Simulation summary

Mg2ZrTiO6 in C2/m | AM05 (remark: doubtful: it includes the strain energy of another functional's geometry) | heat of formation -2.97 eV per atom
orthorhombic BGaIn$_2$Sb$_4$ in Pmm2, No. 25 | PET-OMAD-S (machine-learned potential) | heat of formation 0.14 eV per atom
tetragonal CuNb$_3$Ru$_4$ in I4/mmm, No. 139 | MS-B86bl (remark: doubtful: it includes the strain energy of another functional's geometry) | heat of formation -0.26 eV per atom
orthorhombic ordered RhCd$_{0.5}$Hg$_{1.5}$ in Cmmm, No. 65 | r²SCAN+D3(BJ) | heat of formation 0.03 eV per atom
ZrCd2 in Fddd | MACE-MPA-0 (machine-learned potential) | heat of formation 0.09 eV per atom
trigonal AsBaHMg in P3m1, No. 156 | GGA-PBEsol | heat of formation -0.85 eV per atom
tetragonal CuTa$_2$V in P4$_2$/mmc, No. 131 | HSE (remark: doubtful) | heat of formation 0.13 eV per atom
SrPbO2 in Pmc21 | SevenNet-l3i5 (machine-learned potential) (remark: doubtful: it includes the strain energy of another functional's geometry) | heat of formation -1.89 eV per atom
W2SnP in P4mm | HSE | heat of formation 0.09 eV per atom
orthorhombic AlSSe$_3$W in Amm2, No. 38 | HSE | heat of formation -0.41 eV per atom
tetragonal AuZn$_3$Zr$_4$ in P4/mmm, No. 123 | r²SCAN+SOC | heat of formation -0.37 eV per atom
orthorhombic AlAuCaIn in Cmc2$_1$, No. 36 | GGA-PBEsol | heat of formation -0.58 eV per atom